Computed values

* orthorhombic germanium selenide, substitutional F on the Se site: r²SCAN+rVV10 with HSE06 band edges (remark: this method missed its lab check) charge-state transition level (+/-) referenced to the VBM 0.82 eV, charge-state transition level (+/-) under the CBM 0.53 eV